First-principles data

Ru2PtAl3, (101) film, about 11 Å thick ({310} on the underlying cubic axes) | GGA-PBEsol | lattice constant a: 3.013 Å | lattice constant b: 9.394 Å | mean distance to the nearest neighbour: 2.511 Å | height between the outermost atoms: 10.15 Å
In3AsS2 (Immm, #71) | r²SCAN | lattice constant a: 3.967 Å | lattice constant b: 5.631 Å | lattice constant c: 12.07 Å
anti-CdI2-type Ta2C | r²SCAN | lattice constant a: 3.110 Å | lattice constant c: 4.943 Å; vs measured: a = 3.1, c = 4.94 Å (CdI2 type (C6))
RbBaRhF6 (F-43m, #216) | r²SCAN | lattice constant a: 8.253 Å
Al2PN (Cm, #8), C_P (site 1 of 2), 1 out of 9 | r²SCAN | lattice constant a: 5.978 Å | lattice constant b: 10.27 Å | lattice constant c: 5.567 Å | mean distance from the doped site to its 4 nearest neighbours: 2.041 Å | change in volume per atom: -2.544 %
Hf2Cr3Mn (R-3m, #166), Zr_Hf, 1 out of 8 | r²SCAN | lattice constant a: 4.965 Å | lattice constant c: 12.17 Å | mean distance from the doped site to its 16 nearest neighbours: 2.951 Å | change in volume per atom: 0.288 %
delafossite CuAlO2 (R-3m, #166), Tl_Al, 1 out of 16 | r²SCAN | lattice constant a: 2.885 Å | lattice constant c: 16.97 Å | mean distance from the doped site to its 6 nearest neighbours: 2.186 Å | change in volume per atom: 3.050 %
ZrAu2 (I4/mmm, #139) | r²SCAN | lattice constant a: 3.576 Å | lattice constant c: 8.795 Å; vs measured: a = 3.53 Å (MoSi2 type)